Formula & Symmetry & Method & Result \\
\hline
SrB$_2$Te$_4$ & Cccm, #66 & PBEsol & bulk modulus B$_0$ 31 GPa \\
Ag$_2$SiSn & P4/mmm, #123 & MACE-MPA-0 (machine-learned potential) & V/N 19.5 Å^3/atom \\